Calculated properties

Co2Ru4Ge2Si in Amm2 by DFT-r2SCAN (remark: doubtful: the cell and its end members may not have kept one structure) → ΔE_mix vs. P-62m Ru6Ge2Si and P-62m Co6Ge2Si -58.19 meV atom⁻¹